MgAu4Zn3 (R3) was studied in DFT-r2SCAN, where its E_form equals -0.33 eV per atom.
tetragonal Gd₂Y₂O₄TeF₂ (I4/mmm, no. 139) was studied in DFT-r2SCAN, where its E_form equals -3.73 eV per atom.
monoclinic ordered Sb₂Te₀.₅Se₂.₅ (P2₁/m, no. 11) was studied in r2SCAN+rVV10, where its E_form equals -0.25 eV per atom.
orthorhombic GdAgTi₂O₆ (Pmn2₁, no. 31) was studied in DFT-r2SCAN, where its E_form equals -2.95 eV per atom.
monoclinic ordered W₀.₅Mo₀.₅O₃ (Pm, no. 6) was studied in r2SCAN+rVV10, where its E_form equals -2.17 eV per atom.
triclinic Rb₄LiSn₈TeI₂Cl₁₇ (P1, no. 1) was studied in HSEsol, where its E_form equals -1.25 eV per atom.
monoclinic Sn₂GeRuS₄ (Cc, no. 9) was studied in DFT-r2SCAN, where its E_form equals -0.36 eV per atom.
Within DFT-r2SCAN, orthorhombic Cs₂YAlO₄ (Pca2₁, no. 29) is found to have an E_form of -2.79 eV per atom.
Within DFT-r2SCAN, orthorhombic lanthanum orthoborate is found to have an E_form of -3.34 eV per atom.
Within DFT-r2SCAN, tetragonal Co₄Pt (I4/m, no. 87) is found to have an E_form of -0.04 eV per atom.
Within DFT-r2SCAN, cubic tricalcium dinitride is found to have an E_form of -0.95 eV per atom. Measurements on it find a formation enthalpy of -103.2 kcal/mol.
MgHfB4 (P6/mmm) was studied in DFT-r2SCAN, where its E_form equals -0.60 eV per atom.
tetragonal MgTi₃N₄ (I4/mmm, no. 139) was studied in DFT-r2SCAN, where its E_form equals -1.77 eV per atom.
Within SCAN, monoclinic Sr₂HgWO₆ (P2₁/c, no. 14) is found to have an E_form of -2.38 eV per atom.
Within r2SCAN+rVV10, cubic Ca₆BiSbN₂ (Fm3̄m, no. 225) is found to have an E_form of -1.30 eV per atom.
rhombohedral Si₆BAs (R3m, no. 160) was studied in DFT-r2SCAN, where its E_form equals 0.03 eV per atom.
rhombohedral K₁₀Zn₄Ge₄SeS₁₆ (R3m, no. 160) was studied in DFT-HSE06, where its E_form equals -1.06 eV per atom.
Nowotny–Juza LiCdAs was studied in DFT-r2SCAN, where its E_form equals -0.59 eV per atom.
Within r2SCAN+rVV10, BiSb3I2 (C2/m) is found to have an E_form of -0.19 eV per atom.
triclinic C₁₀H₁₇ (P1̄, no. 2) was studied in HSE06+D3, where its E_form equals -0.14 eV per atom.
Within r2SCAN+rVV10, orthorhombic Cu₂TiSe₃ (Pmmn, no. 59) is found to have an E_form of -0.73 eV per atom.
RbTlZnSiTe4 (C2/c) was studied in DFT-HSE06, where its E_form equals -0.55 eV per atom.
Within DFT-HSE06, monoclinic CdBe₅Se₆ (Cm, no. 8) is found to have an E_form of -0.86 eV per atom.
Within DFT-r2SCAN, tetragonal SrW₄C₄ (I4/m, no. 87) is found to have an E_form of -0.04 eV per atom.